Simulation summary

Calculations on Rh2Te (space group I4/mmm) (spin-orbit: if heavy) with the bands' velocities (r2SCAN, with PBEsol's spin-orbit correction) yield a plasma energy ħω_p (r2SCAN) of 4.69 eV.